r²SCAN run on Ag7AuAl2Sb in Cm finished: avg. NN distance at the Al site (12 neighbors) = 2.858 Å